DFT results

W3GeSi5 (space group No. 8) | PBEsol | average distance from W to its 10 nearest neighbors: 2.629 Å